Simulation summary

When TiPd3Zn2 in P4/mmm is calculated with HSE06 hybrid DFT (remark: doubtful: it includes the strain energy of another functional's geometry), the energy of formation is -0.71 eV per atom. We ran r2SCAN+SOC on Al3 Ga2 Ru1 Sc3 in P-62m, hexagonal and found that its energy of formation is -0.74 eV per atom.